DFT results

CaFeOS in #186 was studied in DFT-r2SCAN, where its mean spins with what they induce (Fe) equals 4 μB.
Mg₂MnO₆W in #14 was studied in r2SCAN+U, where its mean spins with what they induce (Mn) equals 5 μB.
Ca₂MgMn₂O₈·2H₂O in #2 was studied in r2SCAN+U, where its mean spins with what they induce (Mn) equals 2 μB.
FMnNbO₃ in #11 was studied in r2SCAN+U, where its mean spins with what they induce (Mn) equals 5 μB.
CoLiO₈Se₂ in #12 was studied in r2SCAN+U, where its mean spins with what they induce (Co) equals 4 μB.
BaCoO₆Ru in #149 was studied in r2SCAN+U, where its mean spins with what they induce (Ru) equals 1 μB.
AuCrS₂ in #166 was studied in DFT-r2SCAN, where its mean spins with what they induce (Cr) equals 3 μB.
Within DFT-r2SCAN, Ga₃Mn₂Nb₃ in #71 is found to have a mean spins with what they induce (Mn) of 2.89 μB.